Calculated properties

We ran LDA + Kubo-Greenwood on PBEsol geometries on randomly distributed substitutional P on Ir sites in iridium in Fm-3m (12.0 per 100 lattice sites, atoms at rest, averaged over directions) (remark: not checked against measurements; spin-orbit coupling, which is left out, would probably raise it; many defects may have changed form on relaxing; not fully relaxed) and found that its residual resistivity is 64.3 μΩ cm and its residual resistivity per defect concentration is 5.3 μΩ cm per % of sites.
We ran r2SCAN + Kubo-Greenwood on PBEsol geometries on randomly distributed substitutional Si on Pd sites in dipalladium silicide in P-62m (5.8 per 100 lattice sites, or 9% of the Pd sites, atoms at rest, averaged over directions) (remark: not checked against measurements; part may come from the host's own distortion; many defects may have changed form on relaxing; a cell changed shape, which a film might not allow) and found that its residual resistivity is 133 μΩ cm and its residual resistivity per defect concentration is 23 μΩ cm per % of sites.